Simulation summary

## LaNi2In (R-3m)
hybrid DFT (HSE06) results
formation energy: -0.4 eV per atom

## TiZnGe (P-6m2)
HSEsol results
elastic constant C44: 66.29 GPa

## LiZn2ScSe4 (I-42m), 0.5 GPa
hybrid DFT (HSE06) results
volume: 24 Å³ per atom

## NbNi2In (P4/mmm)
vdW-DF-cx results
density of states within about 0.2 eV of the Fermi level: 0.790 states/eV per atom
mean Fermi velocity: 2.895 10⁵ m/s

## CaSrSb (I4/mmm)
hybrid DFT (HSE06) results
computed band gap: 0.0 eV

## α-oxygen (O), 4.5 GPa
rev-vdW-DF2 results
largest spin moment on one atom: 0.813 μB

## HfZrCN (P-6m2)
hybrid DFT (HSE06) results
remark: doubtful: it includes the strain energy of another functional's geometry
formation energy: -1.3 eV per atom

## Cd2SCl2 (P-3m1)
DFT (LDA) results
volume: 21 Å³ per atom